V8MnAl (space group No. 83) was studied in r2SCAN (remark: the magnetic order is undecided), where its magnetic moment equals 0.25 μB per atom. BaCu3 (space group No. 59) was studied in r2SCAN, where its magnetic moment equals 0.00 μB per atom. Sr5Y2Pd17 (space group No. 35) was studied in r2SCAN, where its magnetic moment equals 0.00 μB per atom. Zr2PdPt6Au (space group C2/m) was studied in PBEsol, where its magnetic moment equals 0.00 μB per atom. Within r2SCAN, CuSb (space group No. 11) is found to have a magnetic moment of 0.00 μB per atom. Na2Fe2Co5Ni3P6 (space group No. 115) was studied in r2SCAN, where its magnetic moment equals 0.00 μB per atom. Within r2SCAN+D4, Y2O2(CO3) (space group No. 63) is found to have a magnetic moment of 0.00 μB per atom. Within r2SCAN+rVV10, As2O5 (space group P41212) is found to have a magnetic moment of 0.00 μB per atom. Within r2SCAN, Mg2HgAs2 (space group No. 73) is found to have a magnetic moment of 0.00 μB per atom. YWN3 (space group Pnma) was studied in r2SCAN, where its magnetic moment equals 0.00 μB per atom. Within r2SCAN+rVV10, Hg2In4Sn2SeS11 (space group No. 12) is found to have a magnetic moment of 0.00 μB per atom. Ta10NbPd (space group P4/mmm) was studied in PBEsol, where its magnetic moment equals 0.00 μB per atom.